{"formula": "L10 CoNi(110) surface", "case": "10.3 Å thick", "xc": "SevenNet-l3i5 (machine-learned potential)", "surface energy [J/m²]": 2.5}
{"formula": "Sr4SSe3", "sg": "P2/c", "case": "(110) surface, 11.0 Å film", "xc": "HSE06 hybrid DFT", "surface energy [J/m²]": 0.6}